Calculations on a neutral Te vacancy (site 1 of 3) in zinc telluride [P6_3mc, #186] (36-atom simulation cell) with PBEsol yield a theoretical widest band gap in the vicinity of the Fermi level of 1.274 eV and a theoretical HOMO-LUMO energy gap ΔEHL of 1.274 eV. In experiments on undoped ZnTe (cubic, F-43m), the band gap is 2.2 eV (298 K).